First-principles data

formula	case	method	remark	result
Ti vacancy in a stack of monoclinic HfO2(010) between TiN(001) electrodes with 3.7 more O per nm²	outermost electrode layer at interface 1, site coordinated by 5 N + 1 O, 9.4×10¹³ cm⁻²	LAK	one site in one model; not checked against measurements	formation energy at the electrode's Fermi level (against hcp Ti) 3.68 eV
interstitial O atom in a TiN(001)/amorphous ZrO2/TiN(001) structure with 5.2 O/nm² added	distance 9.1 Å to the electrode's outermost atomic plane, interface 2, in the a-ZrO2 layer, 8.6×10¹³ cm⁻²	HSE	one site in one model; the defect moves or rebonds away from this site; includes a wider rearrangement of the stack; a lone defect's would differ; only one void was searched; not checked against measurements	formation energy at the electrode's Fermi level (against O2 molecules) -2.03 eV